EV93 gives a (10-10)-oriented surface of Ni2 Sb1 Sc1 (P63/mmc, No. 194) (d_slab = 10.9 Å) a workfunction of 3.02 eV.
PBEsol predicts that C4 Ge1 Si2 Sn1 (I-4, No. 82) has a G_Hill of 145.0 GPa, a VRH Young's modulus of 346.7 GPa, an elastic constant C11 of 322.9 GPa, an elastic constant C12 of 122.3 GPa, an elastic constant C13 of 125.2 GPa and an elastic constant C33 of 319.0 GPa.
PBEsol predicts that Cu2 Ir1 Mg3 (P-3m1, No. 164) has a heat of formation of -0.15 eV atom⁻¹.
PBEsol predicts that Sn incorporated on the Sb sublattice in Ca3 Li1 O6 Sb1 (R-3c, No. 167) (sublattice concentration 1/4) has a computed max. energy gap near E_F of 3.695 eV and a computed highest occupied to lowest unoccupied eigenvalue gap of 0.000 eV.